DFT results

We ran r2SCAN meta-GGA on one C atom captured by the Si monovacancy in Mo3Si (space group Pm-3n) (C coordinated by 6 Mo) (remark: rough, from a coarse k-mesh) and found that its relaxation volume is -3.5 Å³.
We ran rev-vdW-DF2 on the (CH3)3CNH2* → CH3C(CH2)(CH3)NH2* + H* step on the (0001) facet of Ru precovered with 0.6 p-cymene per nm² (1.59 nm² cell, cymene: p-cymene) (remark: this method missed its lab check on clean surfaces' barriers; any barrier to entering the layer is left out) and found that its energy of the transition state relative to the gas-phase reactant is -0.60 eV.